ZrIr8 in I4/mmm; MACE-MPA-0 (machine-learned potential); elastic stiffness constant C44 199.4 GPa; Poisson's ratio from the Hill-averaged bulk and shear moduli 0.287; polycrystalline longitudinal sound velocity 5.375 km/s; polycrystalline transverse sound velocity 2.936 km/s; Debye temperature Θ_D from the average sound velocity 395.2 K
Mg3Cd2ZnSe6 in P3m1; PET-OMat-S (machine-learned potential); elastic stiffness constant C44 15.06 GPa; Poisson's ratio from the Hill-averaged bulk and shear moduli 0.338; polycrystalline longitudinal sound velocity 4.016 km/s; polycrystalline transverse sound velocity 1.986 km/s; Debye temperature Θ_D from the average sound velocity 220.2 K
LiIn3Sb2Te2 in P-4m2; PET-MAD-S 1.6 (machine-learned potential); elastic stiffness constant C44 19.24 GPa; Poisson's ratio from the Hill-averaged bulk and shear moduli 0.290; polycrystalline longitudinal sound velocity 3.205 km/s; polycrystalline transverse sound velocity 1.744 km/s; Debye temperature Θ_D from the average sound velocity 178.7 K
KLuTe2 in R-3m; MACE-MPA-0 (machine-learned potential); elastic stiffness constant C44 16.28 GPa; Poisson's ratio from the Hill-averaged bulk and shear moduli 0.254; polycrystalline longitudinal sound velocity 2.991 km/s; polycrystalline transverse sound velocity 1.717 km/s; Debye temperature Θ_D from the average sound velocity 173.7 K
Ti5In11 in P4mm; PET-OMAD-S (machine-learned potential); elastic stiffness constant C44 38.78 GPa; Poisson's ratio from the Hill-averaged bulk and shear moduli 0.309; polycrystalline longitudinal sound velocity 4.189 km/s; polycrystalline transverse sound velocity 2.203 km/s; Debye temperature Θ_D from the average sound velocity 270.4 K
SrLiBi in P-6m2; PET-MAD-S 1.6 (machine-learned potential); elastic stiffness constant C44 13.57 GPa; Poisson's ratio from the Hill-averaged bulk and shear moduli 0.218; polycrystalline longitudinal sound velocity 3.157 km/s; polycrystalline transverse sound velocity 1.895 km/s; Debye temperature Θ_D from the average sound velocity 200.2 K
V3NbHf2N6 in P3m1; MACE-MPA-0 (machine-learned potential); elastic stiffness constant C44 126.8 GPa; Poisson's ratio from the Hill-averaged bulk and shear moduli 0.304; polycrystalline longitudinal sound velocity 6.352 km/s; polycrystalline transverse sound velocity 3.370 km/s; Debye temperature Θ_D from the average sound velocity 517.6 K
MgSc2SnO6 in P-6m2; SevenNet-0 (machine-learned potential); elastic stiffness constant C44 70.29 GPa; Poisson's ratio from the Hill-averaged bulk and shear moduli 0.366; polycrystalline longitudinal sound velocity 6.875 km/s; polycrystalline transverse sound velocity 3.156 km/s; Debye temperature Θ_D from the average sound velocity 457.5 K
Ru3Ir2Co5 in P3m1; PET-OMat-S (machine-learned potential); elastic stiffness constant C44 103.9 GPa; Poisson's ratio from the Hill-averaged bulk and shear moduli 0.277; polycrystalline longitudinal sound velocity 5.631 km/s; polycrystalline transverse sound velocity 3.128 km/s; Debye temperature Θ_D from the average sound velocity 444.3 K
ordered NaBr0.5I0.5 in P4/mmm; PET-OMat-S (machine-learned potential); elastic stiffness constant C44 7.45 GPa; Poisson's ratio from the Hill-averaged bulk and shear moduli 0.241; polycrystalline longitudinal sound velocity 2.829 km/s; polycrystalline transverse sound velocity 1.652 km/s; Debye temperature Θ_D from the average sound velocity 172.8 K
Nb2PtCo3 in R-3m; MACE-MPA-0 (machine-learned potential); elastic stiffness constant C44 77.06 GPa; Poisson's ratio from the Hill-averaged bulk and shear moduli 0.347; polycrystalline longitudinal sound velocity 5.465 km/s; polycrystalline transverse sound velocity 2.648 km/s; Debye temperature Θ_D from the average sound velocity 369.7 K
ordered ZnGe0.5Si0.5N2 in I-4; PET-OMAD-S (machine-learned potential); elastic stiffness constant C44 146.3 GPa; Poisson's ratio from the Hill-averaged bulk and shear moduli 0.268; polycrystalline longitudinal sound velocity 7.681 km/s; polycrystalline transverse sound velocity 4.326 km/s; Debye temperature Θ_D from the average sound velocity 649.2 K